alpha-GaN, nearest-neighbor As_N–V_Ga pair, μ_tot(q = -1) = 0 μB, μ_tot(q = -2) = 1 μB by DD-r²SCAN (remark: the same atoms are lower as another defect; a lower electronic state was found; one charge is never the lowest (negative U); such values missed their lab check) => relaxation energy (charge -1, from the geometry of charge -2) 0.56 eV, Huang Rhys factor (charge -1, from the geometry of charge -2) 17, effective phonon energy (charge -1, along the -1/-2 configuration coordinate) 27 meV, relaxation energy (charge -2, from the geometry of charge -1) 0.65 eV, Huang Rhys factor (charge -2, from the geometry of charge -1) 20, effective phonon energy (charge -2, along the -1/-2 configuration coordinate) 27 meV